First-principles data

With r2SCAN, we obtain for tetragonal Pd10Au11Sn3 (No. 99) a theoretical energy gap including spin-orbit interaction of 0.00 eV. Calculations on hexagonal Ba2Ca3Al5Sn (No. 187) with r2SCAN yield a theoretical energy gap including spin-orbit interaction of 0.00 eV. Calculations on Ru2Sn3 (Pcca) with r2SCAN yield a theoretical energy gap including spin-orbit interaction of 0.00 eV. Calculations on orthorhombic Sr3Pt4As4 (No. 47) with r2SCAN yield a theoretical energy gap including spin-orbit interaction of 0.00 eV.